Simulation summary

HgCd3S2Te2 (P3m1) by PET-OMat-S (machine-learned potential) => wavenumber of the lowest-lying optical phonon at the Brillouin zone centre (negative if imaginary) 17.83 cm⁻¹
Zn3S2Se (C222), +1.2% uniaxial strain along [010] by PET-MAD-S 1.6+D3(BJ) (machine-learned potential) => elastic strain energy 0.835 meV per atom, uniaxial stress (tension positive) 1.215 GPa
Hg2CdSeTe2 (I-4m2) by HSE => theoretical smallest direct gap 0.207 eV
RbNbF3 (Pm-3m), external pressure of 12 GPa by GGA-PBE => a 4.177 Å, ρ 5.364 g/cc, average nearest-neighbor distance 2.261 Å
face-centered cubic Co by GGA-PBE => θD from the mean sound velocity 502.8 K; vs lab value: Debye temperature 410 K (cubic)
tetragonal WSi2, ε_biax = -1.5% in the (001) plane by GGA-PBEsol => near-Fermi-level density of states (DOS, window half-width ≈ 0.2 eV) 0.092 states/eV per atom, elastic strain energy 10.18 meV per atom, mean in-plane stress σ∥ (positive = tensile) -8.373 GPa
stage-2 lithiated graphite (LiC12) by r²SCAN (remark: doubtful: it includes the strain energy of another functional's geometry) => enthalpy of formation -0.1 eV atom⁻¹
Li2GeO3 (Cmc2_1), ε_biax = +1% in the (010) plane by PBE+D3(BJ) => average electron effective mass 0.53 m_e